The recoil ejection of H2O from the surface of surface of amorphous HfO2, initially bare, with 7.5 HCl per nm² added (centre-of-mass kick of 0.671 eV on H2O away from the surface along its normal, not covalently bonded, O lying 0.14 Å below the highest atom, 1.19 nm² cell, 0 K, single run) was studied in r²SCAN molecular dynamics (remark: may be off, as the trajectory didn't conserve energy well; a learned potential made the glass), where its H2O displacement along the outward normal at t = 20.8 fs equals 0.53 Å, its H2O displacement along the outward normal at t = 43.3 fs equals 1.01 Å, its H2O displacement along the outward normal at t = 71.8 fs equals 1.51 Å and its H2O displacement along the outward normal at t = 104.8 fs equals 2.00 Å.